Q: What does B3LYP give for Tl2Ba2CaCu2O8 (space group #139)?
A: The lattice constant a is 3.909 Å and the lattice constant c is 30.446 Å.
When it is measured, a = 3.855, c = 29.318 Å (some Tl/Ca site mixing).

Task: estimate the rev-vdW-DF2 result for hexagonal Mn5Si3 (space group P63/mcm).
Answer: net magnetic moment 0.2 μB per atom